Calculations on a single aluminum vacancy near the interface of fully strained Al0.25Ga0.75N on (0001)-oriented GaN (3.5 Å from interface 2 into the Al0.25Ga0.75N facing the N-polar (000-1) face of GaN, bonded to 4 N) with r2SCAN (remark: one site in one model; the same calculation in HSE06 missed its lab check) yield a transition level above valence band of GaN (0/-1) of 0.92 eV, a transition level above valence band of GaN (-1/-2) of 1.31 eV and a transition level above valence band of GaN (-2/-3) of 1.68 eV. With HSE06, we obtain for interstitial O near the interface of SiO2 on the polar faces of GaN (5.1 Å into the GaN from interface 2, the N face, (000-1), of GaN against SiO2, bonded to 4 Ga at charge +2, bonded to 3 Ga at charge -2) (remark: one site in one model; one charge is only metastable; this method missed its lab check) a transition level above valence band of GaN (0/-1) of 3.50 eV, a transition level below conduction band of GaN (0/-1) of -0.29 eV, a transition level above valence band of amorphous SiO2 (0/-1) of 4.57 eV and a transition level below conduction band of amorphous SiO2 (0/-1) of 2.90 eV. Calculations on Se_N at an interfacial N dangling bond with three Ga back-bonds in Si3N4 on the polar faces of GaN (N-face GaN(000-1)/Si3N4, interface no. 2, 1.1 Å on the GaN side) with HISS (remark: one site in one model; a metastable level in HSE06; the carrier is trapped on other atoms nearby; the same calculation in HSE06 missed its lab check) yield a transition level above valence band of GaN (+1/0) of 1.75 eV. Calculations on a single aluminum vacancy near the interface of fully strained Al0.5Ga0.5N on (0001)-oriented GaN (3.5 Å from interface 2 into the Al0.5Ga0.5N facing the N-polar (000-1) face of GaN, bonded to 4 N) with HISS (remark: one site in one model; a metastable level in HSE06; the defect moves or rebonds away from this site; a broken-symmetry spin state; the same calculation in HSE06 missed its lab check) yield a transition level above valence band of GaN (+2/+1) of 0.31 eV. With HISS, we obtain for a Ga vacancy with added 2 H near the interface of Al2O3 on GaN(0001) (3.4 Å into the GaN from interface 1, the Ga face, (0001), of GaN against Al2O3) (remark: one site in one model; a metastable level in HSE06; includes a wider rearrangement of the stack; the same calculation in HSE06 missed its lab check) a transition level above valence band of GaN (+4/+3) of 0.63 eV, a transition level above valence band of GaN (+2/+1) of 2.20 eV and a transition level above valence band of GaN (+1/0) of 1.28 eV. With HSE06, we obtain for a Ga vacancy near the interface of Al2SiO5 on GaN(0001) (6.1 Å into the GaN from interface 1, the Ga face, (0001), of GaN against Al2SiO5, at a site bonded to 4 N) (remark: one site in one model; a metastable level; the defect moves or rebonds away from this site; a broken-symmetry spin state; this method missed its lab check) a transition level above valence band of GaN (+2/+1) of 1.67 eV, a transition level below conduction band of GaN (+2/+1) of 1.54 eV, a transition level above valence band of amorphous Al2SiO5 (+2/+1) of 2.45 eV and a transition level below conduction band of amorphous Al2SiO5 (+2/+1) of 3.26 eV. With r2SCAN, we obtain for an N vacancy near the interface of HfO2 on GaN(0001) (0.9 Å into the GaN from interface 2, the N face, (000-1), of GaN against HfO2, at a site bonded to 3 Ga + 1 Hf) (remark: one site in one model; the defect moves or rebonds away from this site; includes a wider rearrangement of the stack; the same calculation in HSE06 missed its lab check) a transition level above valence band of GaN (+3/-1) of 2.28 eV.